Compound & Space group & System & Method & d$_{min}$(Ag–O), q = -1 [Å] \\
\hline
ZrO$_2$ (zirconium dioxide) & P4$_2$/nmc & Ag at an interstitial site & r²SCAN & 2.29 \\